Q: What does r2SCAN meta-GGA give for YScCF2 (P3m1, #156)?
A: The √⟨u²⟩ per Cartesian component for Y at 298 K is 0.066 Å, the √⟨u²⟩ per Cartesian component for Sc at 298 K is 0.075 Å, the √⟨u²⟩ per Cartesian component for C at 298 K is 0.075 Å and the √⟨u²⟩ per Cartesian component for F at 298 K is 0.092 Å.

Task: estimate the r2SCAN meta-GGA result for cryolite (Na3AlF6).
Answer: √⟨u²⟩ per Cartesian component for Na at 298 K 0.121 Å, √⟨u²⟩ per Cartesian component for Al at 298 K 0.083 Å and √⟨u²⟩ per Cartesian component for F at 298 K 0.119 Å

Q: What does r²SCAN+rVV10 give for Nd3Te4 (I-43d)?
A: The √⟨u²⟩ per Cartesian component for Nd at 298 K is 0.118 Å and the √⟨u²⟩ per Cartesian component for Te at 298 K is 0.101 Å.

Task: estimate the r²SCAN+U result for Ni2Mn3O8 (C2/m, #12).
Answer: √⟨u²⟩ per Cartesian component for Ni at 298 K 0.066 Å, √⟨u²⟩ per Cartesian component for Mn at 298 K 0.056 Å and √⟨u²⟩ per Cartesian component for O at 298 K 0.068 Å

Q: What does r2SCAN meta-GGA give for LuBiO3 (Pnma)?
A: The √⟨u²⟩ per Cartesian component for Lu at 298 K is 0.068 Å, the √⟨u²⟩ per Cartesian component for Bi at 298 K is 0.078 Å and the √⟨u²⟩ per Cartesian component for O at 298 K is 0.092 Å.

Task: estimate the r2SCAN meta-GGA result for AlB2-type YB2 (P6/mmm, #191).
Answer: √⟨u²⟩ per Cartesian component for Y at 298 K 0.055 Å and √⟨u²⟩ per Cartesian component for B at 298 K 0.067 Å

Q: What does r²SCAN+U give for CaCo2F6 (P-31m, #162)?
A: The √⟨u²⟩ per Cartesian component for Ca at 298 K is 0.090 Å, the √⟨u²⟩ per Cartesian component for Co at 298 K is 0.091 Å and the √⟨u²⟩ per Cartesian component for F at 298 K is 0.115 Å.

Q: What does r2SCAN meta-GGA give for LaPtAlO6 (P312, #149)?
A: The √⟨u²⟩ per Cartesian component for La at 298 K is 0.091 Å, the √⟨u²⟩ per Cartesian component for Pt at 298 K is 0.063 Å, the √⟨u²⟩ per Cartesian component for Al at 298 K is 0.076 Å and the √⟨u²⟩ per Cartesian component for O at 298 K is 0.092 Å.

Q: What does r2SCAN meta-GGA give for Ni2HfSb (P63/mmc, #194)?
A: The √⟨u²⟩ per Cartesian component for Ni at 298 K is 0.085 Å, the √⟨u²⟩ per Cartesian component for Hf at 298 K is 0.069 Å and the √⟨u²⟩ per Cartesian component for Sb at 298 K is 0.072 Å.

Q: What does r2SCAN meta-GGA give for alpha-SmB3O6?
A: The √⟨u²⟩ per Cartesian component for Sm at 298 K is 0.066 Å, the √⟨u²⟩ per Cartesian component for B at 298 K is 0.070 Å and the √⟨u²⟩ per Cartesian component for O at 298 K is 0.087 Å.

Task: estimate the r2SCAN meta-GGA result for RbLi2Ga2(BO3)3 (P2/c).
Answer: √⟨u²⟩ per Cartesian component for Rb at 298 K 0.139 Å, √⟨u²⟩ per Cartesian component for Li at 298 K 0.111 Å, √⟨u²⟩ per Cartesian component for Ga at 298 K 0.089 Å, √⟨u²⟩ per Cartesian component for B at 298 K 0.091 Å and √⟨u²⟩ per Cartesian component for O at 298 K 0.110 Å

Q: What does r2SCAN meta-GGA give for Cu3NbSeS3 (R3m, #160)?
A: The √⟨u²⟩ per Cartesian component for Cu at 298 K is 0.120 Å, the √⟨u²⟩ per Cartesian component for Nb at 298 K is 0.078 Å, the √⟨u²⟩ per Cartesian component for Se at 298 K is 0.099 Å and the √⟨u²⟩ per Cartesian component for S at 298 K is 0.099 Å.